{"formula": "double perovskite Ba2NiWO6", "case": "(100) face", "xc": "r²SCAN+U", "E_surf [J m⁻²]": 1.25}
{"formula": "InGa31O48 (indium gallium oxide)", "sg": "P1", "case": "(11-1) face", "xc": "DFT-r2SCAN", "E_surf [J m⁻²]": 1.51}
{"formula": "spinel Cu2GeO4", "sg": "I41/amd", "case": "(103) surface", "xc": "DFT-r2SCAN", "E_surf [J m⁻²]": 1.27}
{"formula": "Mo5Cr4 intermetallic", "sg": "I4/mmm", "case": "(310) face, NM calculation", "xc": "DFT (LDA)", "E_surf [J m⁻²]": 3.53}
{"formula": "CaCu5-type YFe5", "sg": "P6/mmm", "case": "(30-31) face", "xc": "DFT-r2SCAN", "E_surf [J m⁻²]": 2.03}
{"formula": "Sr3Zn4Ge4", "sg": "Immm", "case": "(011) surface", "xc": "r²SCAN+rVV10", "E_surf [J m⁻²]": 1.02}
{"formula": "La4Zn3Bi8 intermetallic", "sg": "I-42m", "case": "(112) face", "xc": "r²SCAN+rVV10", "E_surf [J m⁻²]": 0.78}
{"formula": "Ir2Zn2B", "sg": "Cmcm", "case": "(010) surface", "xc": "DFT-r2SCAN", "E_surf [J m⁻²]": 1.39}
{"formula": "Zr5Al3C (zirconium aluminum carbide)", "sg": "P6_3/mcm", "case": "(11-20) face", "xc": "DFT-r2SCAN", "E_surf [J m⁻²]": 1.85}
{"formula": "ZnAl4As4Se", "sg": "R3m", "case": "(0001) face", "xc": "DFT-r2SCAN", "E_surf [J m⁻²]": 0.87}
{"formula": "FeGa35N36", "sg": "P3m1", "case": "(01-11) surface", "xc": "DFT-r2SCAN", "E_surf [J m⁻²]": 2.75}
{"formula": "Co8Pt intermetallic", "sg": "I4/mmm", "case": "(110) face", "xc": "r²SCAN+rVV10", "E_surf [J m⁻²]": 2.62}
{"formula": "Ga3SbTe3", "sg": "Cm", "case": "(310) face", "xc": "r²SCAN+rVV10", "E_surf [J m⁻²]": 0.53}
{"formula": "TiRh3Zn2", "sg": "Cmmm", "case": "(100) surface", "xc": "r²SCAN+rVV10", "E_surf [J m⁻²]": 2.41}
{"formula": "Cd2Ge2AsP3", "sg": "C2", "case": "(310) surface", "xc": "r²SCAN+rVV10", "remark": "may be polar", "E_surf [J m⁻²]": 0.91}
{"formula": "ScCoSn", "sg": "Pnma", "case": "(201) surface", "xc": "DFT-r2SCAN", "E_surf [J m⁻²]": 1.44}
{"formula": "MgAgAl intermetallic", "sg": "Amm2", "case": "(102) face", "xc": "DFT-r2SCAN", "E_surf [J m⁻²]": 1.00}
{"formula": "Sc8CN3", "sg": "R-3m", "case": "(0001) face", "xc": "r²SCAN+rVV10", "E_surf [J m⁻²]": 1.58}
{"formula": "W3Mn3B4 (tungsten manganese boride)", "sg": "Amm2", "case": "(001) face", "xc": "DFT-r2SCAN", "E_surf [J m⁻²]": 3.11}
{"formula": "Ba3Sr4O7 (barium strontium oxide)", "sg": "Immm", "case": "(107) face", "xc": "r²SCAN+rVV10", "E_surf [J m⁻²]": 0.60}
{"formula": "Pt3Sb", "sg": "I4/mmm", "case": "(211) surface", "xc": "DFT-r2SCAN", "remark": "perhaps lowered by a distortion", "E_surf [J m⁻²]": 0.67}
{"formula": "HgSbAs", "sg": "R3m", "case": "(0001) face", "xc": "r²SCAN+rVV10", "E_surf [J m⁻²]": 0.22}
{"formula": "SrSn3Se4 (strontium tin selenide)", "sg": "Pm", "case": "(111) face", "xc": "r²SCAN+rVV10", "E_surf [J m⁻²]": 0.45}
{"formula": "Cu16Cd8Si7CSe24S8", "sg": "Cm", "case": "(111) face", "xc": "DFT-r2SCAN", "E_surf [J m⁻²]": 0.41}